compound; space group; system; functional; remark; result
PdSeS; P213; -; DFT-r2SCAN; -; "density 6.410 g/cm³; mean distance to the nearest neighbour 2.319 Å; lattice constant a 6.085 Å; mean distance from Se to its 4 nearest neighbours 2.508 Å; mean distance from S to its 4 nearest neighbours 2.452 Å"
Ga5Al2Sb7; I-4m2; Ge substituting for Sb (site 4 of 4), 1 in 14; DFT-r2SCAN; -; "lattice constant a 4.331 Å; lattice constant c 42.64 Å; mean distance from the doped site to its 4 nearest neighbours 2.469 Å; change in volume per atom -1.568 %"
Sn2As2Te5; P-3m1; iodine-on-tellurium substitution (next to 3 As), 1 out of 20; DFT-HSE06; -; "calculated widest gap near the Fermi level 0.348 eV; calculated gap between filled and empty levels 0.000 eV"
La2PdCu3Al4 intermetallic; C222; silver-on-copper substitution (4-fold site), 1 out of 9; optB86b-vdW; -; density of states within about 0.4 eV of the Fermi level 0.659 states/eV per atom
h-Al2Ti; -; ruthenium-on-aluminum substitution (site 1 of 3), Ru doping level: 12.5%; r2SCAN+SOC; -; density of states within about 0.4 eV of the Fermi level 0.661 states/eV per atom
Ti3TaIn2 intermetallic; P4/mmm; -; rVV10; doubtful: it includes the strain energy of another functional's geometry; formation energy -0.1 eV per atom
In3GaPSb3; R3m; neutral Sb vacancy (next to 1 Ga and 3 In), 32-atom cell, from the pure elements; DFT-r2SCAN; -; formation energy 2.2 eV
Cr3GeC; Cmcm; Ga substituting for Ge, 1 in 6; DFT-PBEsol; doubtful; net spin moment of the cell 5.214 μB
Al2Ti5C2N; R-3m; -; r2SCAN+SOC; -; density of states within about 0.4 eV of the Fermi level 0.373 states/eV per atom
SnSb2Te4; R-3m; iodine-on-tellurium substitution (3-fold site), 1 out of 16; rVV10; -; substitution energy -0.2 eV
sodium fluoride NaF3; R-3m; -; DFT-PBEsol; without LO-TO splitting; highest zone-center phonon frequency 487 cm⁻¹
barium strontium silver antimonide BaSrAg2Sb2; P-3m1; neutral silver monovacancy, 24-atom supercell, referenced to the pure elements; PBEsol+D3; doubtful: it includes the strain energy of another functional's geometry; formation energy 0.7 eV
PtZr2GeSi; C2/m; -; DFT-r2SCAN; -; bulk modulus 165 GPa
AuCuSn2 intermetallic; P-3m1; (10-10) surface plane, 7.3 Å thick film; DFT-HSE06; doubtful: it includes the strain energy of another functional's geometry; surface energy 0.7 J/m²
Ta3Mo intermetallic; P21/m; (001) surface plane, 11.0 Å thick film; DFT-r2SCAN; -; surface energy 3.0 J/m²
strontium platinum gallium germanide Sr3PtGa3Ge2; P31m; neutral germanium monovacancy, 27 atoms/cell; DFT-HSE06; -; density of states within about 0.4 eV of the Fermi level 0.301 states/eV per atom
Pd4Au3; -; (001) film, about 10 Å thick ({110} on the underlying cubic axes), with Pt for the outermost Pd; DFT-PBEsol; -; density of states within about 0.2 eV of the Fermi level 1.258 states/eV per atom
W2MoN3; P-6m2; B substituting for N (next to 6 W), 1 in 12; DFT-PBEsol; -; substitution energy -1.0 eV
potassium thallium tantalum selenide KTl2TaSe4; I-42m; neutral thallium-on-tantalum antisite, 32-atom supercell, referenced to the pure elements; PET-OMAD-S (machine-learned potential); -; formation energy 3.2 eV
AlTa2C MAX phase; -; -; HISS; -; density of states within about 0.4 eV of the Fermi level 0.248 states/eV per atom
Yb4H4Br3Cl; I4mm; -; DFT-HSE06; -; formation energy -1.5 eV per atom
rubidium rhodium fluoride Rb3RhF6; P-1; neutral rubidium monovacancy (6-fold site), 30 atoms/cell; DFT-PBEsol; -; "net spin moment of the cell 1 μB; largest spin moment on one atom 0.236 μB"
SnTe2 (tin ditelluride); P-3m1; (0001) surface plane, 17.1 Å thick film; MS-PBEl; doubtful: it includes the strain energy of another functional's geometry; surface energy 0.0 J/m²
CaLa2Ir intermetallic; R3m; strontium-on-lanthanum substitution (site 1 of 2), 1 out of 14; optB88-vdW; -; density of states within about 0.4 eV of the Fermi level 1.028 states/eV per atom
niobium selenide NbSe4; C2/c; -; optB88-vdW; -; density of states within about 0.4 eV of the Fermi level 0.276 states/eV per atom
TiAu intermetallic; P4/mmm; neutral hydrogen interstitial, 32 atoms/cell; DFT-r2SCAN; -; density of states within about 0.4 eV of the Fermi level 1.117 states/eV per atom
IrCo3Ni intermetallic; R3m; (11-20) surface plane, 7.7 Å thick film; DFT-PBEsol; -; "mean distance to the nearest neighbour 2.374 Å; distance between the film's outermost nuclei 6.472 Å; shortest distance between two atoms 2.312 Å"
Te4O9; R-3; -; DFT-HSE06; doubtful: it includes the strain energy of another functional's geometry; formation energy -0.9 eV per atom
Sn8Ge4PbSi3; Pm; -; DFT-PBEsol; -; formation energy 0.1 eV per atom
rubidium potassium iron oxide Rb4K2Fe2O5; Cm; strontium-on-potassium substitution, 1 out of 4; DFT-PBEsol; doubtful; "net spin moment of the cell 0.024 μB; largest spin moment on one atom 2.889 μB"
In3Ga5Sb8; P-4m2; neutral In vacancy (site 2 of 2), 32-atom cell, from the pure elements; PBEsol+D3; doubtful: it includes the strain energy of another functional's geometry; formation energy 1.7 eV
CaPdAs2; Cmcm; (001) surface, 9.3 Å film; DFT-PBEsol; -; density of states within about 0.2 eV of the Fermi level 0.522 states/eV per atom